Computed values

Formula	Space group	Functional	net magnetic moment μ [Bohr magnetons per atom]
LuPtAs (lutetium platinum arsenide)	F-43m, No. 216	r²SCAN	0.0
RbLiMgO2 (rubidium lithium magnesium oxide)	C2/m, No. 12	r²SCAN	0.0